First-principles data

At the r2SCAN+rVV10 level, the reaction C4H12NSi* + H2O → C4H13NOSi + H* at a full inhibitor layer of bis(dimethylamino)dimethylsilane (bound by SiMe2(NMe2)2 + H* → SiC4H12N* + C2H7N; 2.0 per nm²) on β-Si3N4(0001) surface terminated with 6.0 OH nm⁻² and 6.0 NH nm⁻² (1.50 nm² cell) (remark: the slab has a lower form) shows an interatomic distance across the newly formed H–N bond in the relaxed product of 1.02 Å and an interatomic distance across the newly formed H–O bond in the relaxed product of 0.97 Å.
According to LAK on r2SCAN geometries, an H atom (neighbours Ga at 1.72 Å (which has 3 O), In at 2.09 Å (4 O), In at 2.18 Å (5 O); nearest O at 2.45 and 2.48 Å; H at 2.08 Å) at an O vacancy holding two H (charge 0; as two H on metals; the missing O was bonded to 2 In and 2 Ga; nearest metals Ga at 1.7 Å, Ga at 2.2 Å, In at 2.4 Å, In at 2.4 Å and Zn at 3.6 Å) in In-Ga-Zn oxide (amorphous, 4:2:3 metal atomic ratio) (remark: such values missed their lab check, which had only other elements; a learned potential made the glass) has a ²H quadrupolar coupling constant (C_Q) of 0.054 MHz and an asymmetry parameter of the nuclear quadrupole interaction of 0.46.
According to scalar-relativistic ωB97M-V, an isolated neutral Ge–Ru atom pair (lowest electronic state found, spin-unrestricted) (remark: unlike r2SCAN's) has a twice the total spin projection (2S_z) at 0.3 Å of 2, a twice the total spin projection (2S_z) at 0.5 Å of 0.00, a twice the total spin projection (2S_z) at 1.5 Å of 0.00 and a twice the total spin projection (2S_z) at 1.6 Å of 0.00.
According to scalar-relativistic r2SCAN, the Tc + Tc system (two neutral atoms in free space) (lowest electronic state found, classical scattering by the repulsive part of the potential, Tc striking Tc at rest, by laboratory energy) (remark: not checked against measurements) has a cross-section for nuclear stopping at an energy of 200 eV of 435 eV Å², a cross-section for nuclear stopping at an energy of 600 eV of 889 eV Å², a cross-section for nuclear stopping at an energy of 2000 eV of 1760 eV Å² and a cross-section for nuclear stopping at an energy of 6000 eV of 2830 eV Å².
At the HSE06 level, interstitial H in amorphous In-Ga-Zn oxide (In:Ga:Zn = 10:1:1) (Fermi level at the conduction band minimum, against ½H2) (remark: a learned potential made the glass; not checked against measurements) shows a std. dev. of formation energy over sites, q = +1 of 0.25 eV and an intersite standard deviation of the energy of formation at charge -1 (hydride centres only at charge -1) of 0.39 eV.
At the PBE0-D3(BJ)//ωB97X-D3(BJ) level, gaseous Hf(NMe2)2(NEtMe) (name: bis(dimethylamido)(ethylmethylamido)hafnium) (remark: not checked against measurements) shows a vertical IP of 5.39 eV and an adiabatic ionization energy (AIE) of 5.19 eV.
At the harmonic transition-state theory on rev-vdW-DF2 level, the reaction TaCp2* → Ta(cyclo[CCHCHCHCH])(Cp)* + H* on Si-terminated TaSi2(10-12) (remark: this method missed its lab check on barriers; the surface itself rearranges) shows a log10(kf/s⁻¹) at 200 °C of 9.8, a log10(kf/s⁻¹) at 300 °C of 10.3, a log10(kf/s⁻¹) at 400 °C of 10.6 and a log10 of the reverse rate coefficient in s⁻¹ per surface site at 300 °C, for unit coverages of the reacting species of 1.4.
According to r2SCAN, the 180° DW on (100) in o-Hf0.5Zr0.5O2 (Pca21) (with the tetragonal pattern kept and the polar layers in register, cations ordered in planes that alternate along c, at -1% biaxial strain across the polar axis) (remark: not checked against measurements) has a wall energy of 248.6 mJ/m², a barrier for the whole wall to move one step, with oxygen staying in its cation tetrahedron of 94.7 mJ/m² and a ΔP across the domain wall with O confined to its cation tetrahedron of 110.7 μC cm⁻².